A Pb substitutional on Hf in monoclinic hafnium oxide (charge -1, spin 1/2, about C1 symmetry, nucleus: Pb with 7 O at 2.16 to 2.46 Å, part of the defect and with the most spin) was studied in HSE06 hybrid DFT (remark: this charge is never the stable one; the isotropic part lacks core polarization), where its ²⁰⁷Pb hyperfine principal component with the smallest absolute value equals 43781 MHz, its ²⁰⁷Pb hyperfine tensor eigenvalue intermediate in absolute value equals 43801 MHz and its principal ²⁰⁷Pb hyperfine value, largest in magnitude equals 43870 MHz.